Simulation summary

Compound	Symmetry	Case	Method	Remark	Result	experiment
Li4Mn3NiO8	R-3m	-	PBEsol	not the ground state; doubtful	net moment 0.56 μB per atom	-
KAlTi2O6	Pmm2	-	PBEsol	-	energy of formation -2.71 eV per atom	-
Mg3SiGe2N6	P31m	P31m atomic arrangement with 33% mixed pairs	PBE+D3(BJ)	doubtful: it includes the strain energy of another functional's geometry	energy relative to the P31m order with 67% unlike pairs 9.556 meV/atom	-
MgO	R-3m	+0.5% equibiaxial strain in (0001)	PBE	doubtful	hole mass (harmonic mean over directions) 1.464 m_e	-
ordered Hf0.25Ti0.75O2	C2/m	uniaxial strain ∥ [001]: +0.75%	GFN1-xTB (tight binding)	-	hole mass (harmonic mean over directions) 0.817 m_e; energy relative to the unstrained cell 0.209 meV/atom; uniaxial stress, positive in tension 0.937 GPa	-
GdCu2P2	P4/nmm	-	PBE+U	-	lattice constant a 4.141 Å; lattice constant c 9.385 Å	-
CoPd	P3m1	FM spin arrangement	r²SCAN	-	density of states within about 0.2 eV of the Fermi level 1.034 states/eV per atom; spin polarisation near the Fermi level -66.39 %; largest spin moment on one atom 2.167 μB	CoPd (phase not stated): ordered moment = 2 μB (for Co, neutron diffraction)
In2Ga2Se3Te	P3m1	-0.8% equibiaxial strain in (0001)	PBE+D3	-	calculated band gap 0.41 eV	-